r2SCAN with hybrid band edges run on GaN channel with an amorphous Y0.9Si0.1O1.55 dielectric (remark: a learned potential made the glass) finished: hole barrier = 1.277 eV
r2SCAN+rVV10 with HSE06 band edges run on orthorhombic AlInN2 (100) [wurtzite (11-20)] covered by tetragonal HfO2 (001) finished: valence offset (film less substrate) = -1.69 eV, conduction offset (film less substrate) = 2.10 eV
r2SCAN+rVV10 with HSE06 band edges run on orthorhombic InGaN2 (010) [wurtzite (10-10)] covered by hexagonal WSe2 (0001) finished: valence offset (film less substrate) = 0.26 eV, conduction offset (film less substrate) = 0.08 eV
r2SCAN with HSE06's opening run on a-SiO2/largely crystalline HfO2 with a mixed BeO_x–NbO_x layer (50% Be, 50% Nb, dose 10.9×10¹⁴ cations/cm²) (remark: a learned potential made the glass; this method failed its lab check) finished: theoretical slab gap = 4.211 eV